Calculated properties

## gaseous Pd(OH)2⁻, doublet, anion of: dihydroxopalladium
ωB97X-D3(BJ) results
Pd partial atomic charge (Hirshfeld): 0.14 e
Hirshfeld group charge of each hydroxido ligand: -0.57 e
Pd Hirshfeld spin population: 0.79
integrated spin density per hydroxyl ligand (Hirshfeld partitioning): 0.10

## gaseous Pd(acac)⁻, singlet, anion of: (acetylacetonato)palladium
ωB97X-D3(BJ) results
Pd partial atomic charge (Hirshfeld): -0.10 e
stockholder (Hirshfeld) charge of the coordinated acetylacetonate: -0.90 e

## gaseous Pd(allyl)(OH)⁺, doublet, cation of: (allyl)(hydroxo)palladium
ωB97X-D3(BJ) results
Pd partial atomic charge (Hirshfeld): 0.82 e
Hirshfeld fragment charge q(allyl): 0.35 e
Hirshfeld charge on the OH ligand: -0.17 e
Pd Hirshfeld spin population: 0.65
Hirshfeld spin population on the allyl ligand: 0.02
Hirshfeld spin on the coordinated OH group: 0.33

## gaseous PdMe⁻, singlet, anion of: methylpalladium
ωB97X-D3(BJ) results
Pd partial atomic charge (Hirshfeld): -0.33 e
Hirshfeld charge of the methyl ligand: -0.67 e

## gaseous Pd(OH)⁻, singlet, anion of: hydroxopalladium
ωB97X-D3(BJ) results
Pd partial atomic charge (Hirshfeld): -0.37 e
Hirshfeld charge on the OH ligand: -0.63 e